DFT results

Q: What does HSE06+D3 give for bromine (No. 64)?
A: The longest Br bond length in the first coordination shell is 2.303 Å.

Task: estimate the rVV10 result for UO2Br (No. 63) (+2.4% uniaxial deformation along [100]).
Answer: longest Br bond length in the first coordination shell 3.058 Å and strain averaged over the two transverse directions -0.372 %

Task: estimate the r2SCAN result for TlPbI2Br (No. 47) (at 1.5 gigapascals).
Answer: longest Br bond length in the first coordination shell 2.823 Å and volumetric strain -7.195 %

Q: What does r2SCAN give for NaGaCl3Br (Cm) (-3.6% uniaxial strain along [010])?
A: The longest Br bond length in the first coordination shell is 2.329 Å.